DFT results

| Crystal | Symmetry | System | Method | Electron affinity (EA) [eV] |
|---|---|---|---|---|
| AgBi2S3Cl | P21/m | (010) surface, 9.9 Å film | DFT (LDA) | 4.24 |